| formula | space group | case | functional | remark | result |
|---|---|---|---|---|---|
| Sc2Cu2Al2InSn | Cmmm | - | OFR2 | - | DOS near E$_{F}$ (about ±0.4 eV) 0.445 states/eV per atom |
| Pt5Ni3Si8 | Pm | - | DFT-PBEsol | - | DOS near E$_{F}$ (about ±0.4 eV) 0.264 states/eV per atom |
| MgZn2Al2 | I4/mmm | - | DFT-r2SCAN | - | DOS near E$_{F}$ (about ±0.4 eV) 0.278 states/eV per atom |
| rhombohedral Y$_{8}$CP$_{3}$S$_{4}$ | R$\bar{3}$m, no. 166 | B replacing S (B$_{S}$) (site 1 of 2), 1/8 substitution | r²SCAN+SOC | - | DOS near E$_{F}$ (about ±0.4 eV) 0.211 states/eV per atom |
| Ti4AgIn3 | I4/mmm | neutral In vacancy (next to 4 In and 8 Ti), 32-atom cell | DFT-PBEsol | - | DOS near E$_{F}$ (about ±0.4 eV) 1.122 states/eV per atom |
| tetragonal AgPt$_{9}$V$_{2}$ | P4/mmm, no. 123 | - | DFT-PBEsol | - | DOS near E$_{F}$ (about ±0.4 eV) 0.975 states/eV per atom; spin polarization near the Fermi level 23.83 %; largest on-site spin moment 0.524 Bohr magnetons |
| hexagonal Ga$_{2}$FeZr$_{6}$ | P$\bar{6}$2m, no. 189 | Ge replacing Ga (Ge$_{Ga}$), 1/6 substitution | DFT-HSE06 | - | DOS near E$_{F}$ (about ±0.4 eV) 0.783 states/eV per atom |
| hexagonal Sn$_{2}$RhHf$_{6}$ | P$\bar{6}$2m, no. 189 | - | N12 | - | DOS near E$_{F}$ (about ±0.4 eV) 0.794 states/eV per atom |
| cubic AlIrTcTa | F$\bar{4}$3m, no. 216 | Nb replacing Ta (Nb$_{Ta}$), Nb doping level: 25% | DFT-HSE06 | - | DOS near E$_{F}$ (about ±0.4 eV) 0.018 states/eV per atom |
| rhombohedral WNb$_{2}$TaS$_{8}$ | R3m, no. 160 | Se replacing S (Se$_{S}$) (site 5 of 8), 1/24 substitution | GFN1-xTB (tight binding) | doubtful: it relaxed to a cell whose proportions differ from the given one's by over 8% | DOS near E$_{F}$ (about ±0.4 eV) 0.699 states/eV per atom |
| monoclinic Ba$_{6}$NO$_{3}$F$_{2}$ | C2/m, no. 12 | neutral Ba vacancy defect (Vac$_{Ba}$) (site 2 of 2), 36 atoms/cell | HISS | - | DOS near E$_{F}$ (about ±0.4 eV) 0.130 states/eV per atom |
| CsCl-type CoSi | Pm$\bar{3}$m, no. 221 | - | N12 | - | DOS near E$_{F}$ (about ±0.4 eV) 0.718 states/eV per atom; spin polarization near the Fermi level -35.26 %; largest on-site spin moment 0.480 Bohr magnetons |
| orthorhombic Rh$_{4}$Ir$_{3}$Co$_{3}$La$_{2}$ | Imm2, no. 44 | - | optPBE-vdW | - | DOS near E$_{F}$ (about ±0.4 eV) 1.446 states/eV per atom; spin polarization near the Fermi level -30.24 %; largest on-site spin moment 1.263 Bohr magnetons |
| trigonal Ni$_{5}$Ru$_{2}$Ge$_{2}$Si$_{2}$ | P3m1, no. 156 | Cu replacing Ni (Cu$_{Ni}$) (next to 1 Ge, 3 Ni, 6 Ru and 4 Si), 1/15 substitution | optB86b-vdW | - | DOS near E$_{F}$ (about ±0.4 eV) 0.537 states/eV per atom |
| Au5InGe | P4/mmm | - | HISS | - | DOS near E$_{F}$ (about ±0.4 eV) 0.249 states/eV per atom |
| orthorhombic Ni$_{2}$PO$_{5}$ | Fddd, no. 70 | - | TM | - | DOS near E$_{F}$ (about ±0.4 eV) 0.209 states/eV per atom; largest on-site spin moment 1.315 Bohr magnetons |
| cubic AlWNb$_{6}$ | Pm$\bar{3}$, no. 200 | - | OFR2 | - | DOS near E$_{F}$ (about ±0.4 eV) 0.846 states/eV per atom |
| Heusler AlRu$_{2}$Nb | - | Sn replacing Al (Sn$_{Al}$), 1/8 substitution | DFT-r2SCAN | - | DOS near E$_{F}$ (about ±0.4 eV) 0.328 states/eV per atom |
| cubic TaHfBa$_{2}$O$_{6}$ | Fm$\bar{3}$m, no. 225 | - | DFT-r2SCAN | doubtful | DOS near E$_{F}$ (about ±0.4 eV) 0.192 states/eV per atom |
| rhombohedral VNb$_{2}$Hf$_{2}$C$_{5}$ | R$\bar{3}$m, no. 166 | Ta replacing Nb (Ta$_{Nb}$), 1/8 substitution | DFT-r2SCAN | doubtful: the cells may differ in a second way, such as a distortion that only some of them made, so their differences needn't come from the stated change | DOS near E$_{F}$ (about ±0.4 eV) 0.267 states/eV per atom |
| rhombohedral ordered In$_{0.8}$Al$_{0.2}$P$_{0.2}$Sb$_{0.8}$ | R3m, no. 160 | neutral P-on-In antisite defect (P$_{In}$) (site 2 of 4), 30 atoms/cell | DFT (LDA) | doubtful: the average over energy may be far from the value at the Fermi level itself, and can even change the other way | DOS near E$_{F}$ (about ±0.4 eV) 0.126 states/eV per atom |
| monoclinic MoTa$_{4}$Se$_{10}$ | Cm, no. 8 | - | HSE06+D3(BJ) | - | DOS near E$_{F}$ (about ±0.4 eV) 0.437 states/eV per atom |
| TiTaCo2 | P4/mmm | neutral Ti-on-Ta antisite, 32-atom cell | DFT-PBEsol | - | DOS near E$_{F}$ (about ±0.4 eV) 0.897 states/eV per atom |
| B1 ZrC | - | Cd replacing Zr (Cd$_{Zr}$), 1/16 substitution | DFT (LDA) | - | DOS near E$_{F}$ (about ±0.4 eV) 0.251 states/eV per atom |
| orthorhombic SnGe$_{13}$ | Imm2, no. 44 | neutral Ge interstitial (Ge$_{i}$), 28 atoms/cell | GFN1-xTB (tight binding) | - | DOS near E$_{F}$ (about ±0.4 eV) 0.258 states/eV per atom |
| orthorhombic ZrGe | Pnma, no. 62 | Al replacing Ge (Al$_{Ge}$), 1/16 substitution | DFT-PBEsol | - | DOS near E$_{F}$ (about ±0.4 eV) 0.336 states/eV per atom |
| cubic NiIrRa$_{2}$O$_{6}$ | Fm$\bar{3}$m, no. 225 | - | DFT-PBEsol | doubtful: the moment doesn't fit the electron count, so bands are partly filled on this k-mesh | DOS near E$_{F}$ (about ±0.4 eV) 0.496 states/eV per atom; spin polarization near the Fermi level -1.64 %; largest on-site spin moment 1.617 Bohr magnetons |
| Bi2Te3-type In$_{2}$Te$_{3}$ | R$\bar{3}$m, no. 166 | Ge replacing Te (Ge$_{Te}$) (6-fold site), 1/21 substitution | BEEF-vdW | - | DOS near E$_{F}$ (about ±0.4 eV) 0.496 states/eV per atom |
| CsCl-type RuSi | - | vanadium replacing Ru, 1/16 substitution | DFT-HSE06 | - | DOS near E$_{F}$ (about ±0.4 eV) 0.245 states/eV per atom |
| rhombohedral GaZn$_{2}$PtSc$_{4}$ | R$\bar{3}$m, no. 166 | neutral Zn-on-Pt antisite defect (Zn$_{Pt}$), 32 atoms/cell | DFT-PBEsol | - | DOS near E$_{F}$ (about ±0.4 eV) 0.609 states/eV per atom |
| orthorhombic W$_{2}$MnB$_{4}$ | Immm, no. 71 | - | DFT-PBEsol | - | DOS near E$_{F}$ (about ±0.4 eV) 0.456 states/eV per atom; spin polarization near the Fermi level -0.19 %; largest on-site spin moment 1.805 Bohr magnetons |
| monoclinic Y$_{3}$LaCa$_{4}$Te$_{7}$S | C2/m, no. 12 | intermediate pair | r²SCAN+SOC | - | DOS near E$_{F}$ (about ±0.4 eV) 0.437 states/eV per atom |